Calculated properties

Calculations on La₂SF₄ (P4₂/mnm) with r2SCAN shifted to the HSE06 gap yield a static index of refraction (electronic only) of 1.92, an ε∞ of 3.70, a n(589 nm) of 1.96, an optical birefringence (λ → ∞) of 0.018, a refractive-index anisotropy at 589 nm of 0.021 and a V-number of 34.
With r2SCAN, we obtain for HoRuGa3 (Pm-3m) an E_form of -0.6 eV per atom.
With r2SCAN, we obtain for Rh₂AlSi (Cmcm) a K0 of 208 GPa.
With r2SCAN+rVV10, we obtain for Ca₇Sb₃N₂ (I4/mmm) a DOS(EF) (with SOC) of 0.28 per eV per atom.
With r2SCAN, we obtain for La2Pt6Ge (C2/m) an E_form of -1.0 eV per atom.
With HSE06, we obtain for CsTmS₂ (R3̄m) (remark: 4f levels left out) a calculated smallest direct gap of 3.72 eV.
With r2SCAN+rVV10, we obtain for MnVSe4 (C2/m) a resistivity–mean free path product along the worst axis of 74.8 ×10⁻¹⁶ Ω m² and a charge-current spin polarization Pj of 31 %.
Calculations on CeNCl (P4/nmm) with r2SCAN yield a mean Ce Bader volume of 17.2 Å3, a mean N Bader volume of 12.2 Å3 and a mean Cl Bader volume of 25.1 Å3.
With r2SCAN shifted to the HSE06 gap, we obtain for CuCoSnS₄ (Imma) a static index of refraction (electronic only) of 3.32, an ε∞ of 11.0, a n(589 nm) of 4.06, an optical birefringence (λ → ∞) of 0.020, a refractive-index anisotropy at 589 nm of 0.392 and a photon energy at which the direct absorption coefficient reaches 1 μm⁻¹ of 1.50 eV.
With r2SCAN, we obtain for Ba₂PdIrO₆ (I4/m) an average volume per atom of 14 Å³ per atom.
With r2SCAN, we obtain for Ti₁₂NiZn₃ (P4/mmm) a magnetization of 0.11 T and a spin polarization of the density of states at the Fermi level of -5 %.
With r2SCAN, we obtain for Ti₂NiAl₃ (P6₃/mmc) a C11 of 262 GPa, a C12 of 56.7 GPa, a C13 of 71.7 GPa, a C33 of 275 GPa and a C44 of 103 GPa.
With r2SCAN, we obtain for rynersonite (calcium metatantalate) an average Ca Bader charge of 1.65 e, an average Ta Bader charge of 3.04 e and an average O Bader charge of -1.29 e.
With r2SCAN+rVV10, we obtain for GdScCl6 (C2) a calculated smallest direct gap of 4.19 eV.
Calculations on PtAuZn₂ (Pmmm) with r2SCAN yield a ħω_p of 7.59 eV, a root-mean-square Fermi velocity of 11.2 ×10⁵ m/s, a λ × ρ0 of 10.5 ×10⁻¹⁶ Ω m², a plasma frequency along the direction where it is lowest of 6.41 eV, a Drude plasma energy (maximum over directions) of 9.10 eV and a resistivity–mean free path product along the best axis of 7.62 ×10⁻¹⁶ Ω m².
Calculations on Na₃LiNiTeO₆ (C2) with r2SCAN+U yield a closest Te–O contact distance of 1.95 Å, a closest Li–O contact distance of 1.98 Å, a closest Ni–O contact distance of 2.10 Å and a closest Na–O contact distance of 2.22 Å.